{"formula": "OH-terminated α-cristobalite SiO2(101) with 4.9 single Si-OH groups per nm²", "case": "band of the bend of OH bonded to Si (mixed with the Si-O stretch of OH bonded to Si; the 3rd highest in wavenumber of 3 such; 2 modes per cell) at the reacting site after the step O-H* + Si(nPr)(OMe)3 → O-Si(OMe)3* + C3H8, 1.6 nm² cell", "xc": "r²SCAN+rVV10", "remark": "such values missed their lab check in r2SCAN+rVV10; the product may have lower forms", "minimum harmonic wavenumber among the band's modes [cm⁻¹]": 892, "harmonic vibrational frequency of the band's highest mode [cm⁻¹]": 923, "harmonic frequency (E ⊥ surface) [cm⁻¹]": 922, "harmonic wavenumber for an electric field parallel to the surface [cm⁻¹]": 892}